Simulation summary

## Ce2Be10C7 [I4/mmm]
PBE results
formation energy: -0.20 eV per atom

## YCuS2 [R-3m]
PBE results
formation energy: -1.34 eV per atom

## CaZn2P2 [P-3m1]
r²SCAN results
formation energy: -0.85 eV per atom

## Rb2C6I [P-3m1]
rev-vdW-DF2 results
formation energy: -0.34 eV per atom

## CsKRh2Te4 [R-3m]
r²SCAN results
formation energy: -0.72 eV per atom

## TiFe6Co3 [Pmmm]
PBE results
formation energy: -0.10 eV per atom

## BaSrIrH5 [P4/nmm]
r²SCAN results
formation energy: -0.69 eV per atom

## LuO(OH) [Pmn21]
r2SCAN+rVV10 results
formation energy: -2.86 eV per atom

## lithium selenoindate [Pna21]
HSE06 results
formation energy: -1.01 eV per atom

## CsMn4As3 [P4/mmm]
r2SCAN+rVV10 results
formation energy: -0.58 eV per atom

## HoRhBi [Pnma]
PBE results
formation energy: -0.69 eV per atom

## Rb2LiCrF5 [I4/mmm]
r2SCAN+U+rVV10 results
formation energy: -2.95 eV per atom

## YFe2Ni2 [I4/mmm]
PBE results
formation energy: -0.10 eV per atom

## Zr2Ir3Al [R-3m]
r²SCAN results
formation energy: -0.96 eV per atom

## Rb2Be2PtSe4 [C2/m]
r2SCAN+rVV10 results
formation energy: -1.00 eV per atom

## PaO2I [P-3m1]
r2SCAN+rVV10 results
formation energy: -3.11 eV per atom

## Rb2LiIrI6 [P-3m1]
r2SCAN+rVV10 results
formation energy: -1.00 eV per atom

## Rb2Au6Pb [P-3m1]
r²SCAN results
formation energy: -0.11 eV per atom

## Bi2GaAlO6 [Cm]
r2SCAN+rVV10 results
formation energy: -2.03 eV per atom

## C36 TiCr2 [P63/mmc]
r²SCAN results
formation energy: 0.09 eV per atom

## Sr2UF8 [I4/mmm]
r2SCAN+U results
formation energy: -4.12 eV per atom

## LaNiReO6 [P21/m]
PBEsol results
formation energy: -2.03 eV per atom

## NdHO [Pnma]
r²SCAN results
formation energy: -2.37 eV per atom

## LiEu2Ge3 [C2/m]
r²SCAN results
formation energy: -0.68 eV per atom